β-gallium(III) oxide (No. 12), Pd$_{\mathrm{Ga}}$, octahedral Ga site, charge +1 / HSE / separation between the palladium atom and each of its 4 nearest oxygen atoms: 1.98 angstrom / Pd–O bond-stretching stiffness for each of the 4 O atoms closest to Pd: 11.7 eV/Å² / palladium–oxygen separation for the 5th to 6th closest neighbouring oxygen atoms: 2.01 angstrom / Pd–O stretching force constant for the 5th to 6th nearest O atoms: 9.1 eV/Å²